First-principles data

HSE06 gives the (Ti_Hf + Si_Hf) complex in polar orthorhombic hafnium oxide (Pca2_1) (charge +1, spin 1/2, about C1 symmetry, nucleus: Hf with 7 O at 2.00 to 2.47 Å, 2.47 Å from the atom with the most spin) (remark: a lower, rearranged state exists; the electron may be partly the host's own; the isotropic part lacks core polarization) a principal ¹⁷⁷Hf hyperfine value (smallest in size) of -4.98 MHz, a principal ¹⁷⁷Hf hyperfine value (middle in size) of -5.14 MHz and a principal ¹⁷⁷Hf hyperfine value (largest in size) of -5.32 MHz.